DFT results

## monoclinic TaW3Se5Te3 (Pm), uniaxially strained by -0.75% along [100]
PBE+D3(BJ) results
lattice constant a: 5.836 Å
cell parameter along the b axis: 3.402 Å
unit-cell edge length c: 13.15 Å
crystallographic density Dx: 9.602 g/cc
average distance from each atom to its closest neighbor: 2.589 Å
shortest Te nearest-neighbour distance: 2.714 Å

## rhombohedral octalithium plumbate (R-3), uniaxially strained by +1.6% along [0001]
SevenNet-0+D3(BJ) (machine-learned potential) results
E_strain: 0.876 meV per atom
uniaxial stress (tension positive): 1.971 GPa

## orthorhombic Mo3SnS8 (Imm2)
rev-vdW-DF2 results
ΔHf: -0.71 eV per atom

## rhombohedral RhCo3Pt (R3m), biaxially strained by +0.8% in the (0001) plane
DFT-PBEsol results
lattice constant a: 2.633 Å
unit-cell edge length c: 30.99 Å
crystallographic density Dx: 12.72 g/cc
average distance from each atom to its closest neighbor: 2.492 Å
shortest Co nearest-neighbour distance: 2.421 Å
longest Co bond length in the first coordination shell: 2.633 Å